Computed values

| Crystal | Space group | Theory | Result |
|---|---|---|---|
| CsYHgSe3 | Cmcm, #63 | TASK | hole mass (harmonic mean over directions) 0.594 m_e |
| In2Ga2S5Se | C2 | DFT (r2SCAN) | hole mass (harmonic mean over directions) 0.717 m_e; shear modulus (Hill average) 25.82 GPa; Young's modulus (Hill average) 70.33 GPa; Poisson's ratio (Hill average) 0.362; longitudinal speed of sound in a polycrystal 4.955 km/s |